Calculated properties

ZnAl2S4 (space group Fd-3m), Mg on Al's site by the study of a defect (r²SCAN, against HSE06's band edges, with one trapped carrier's self-interaction removed) -> E_f(defect) at EF = (EV + EC)/2 for the most favorable chemical potentials 0.23 eV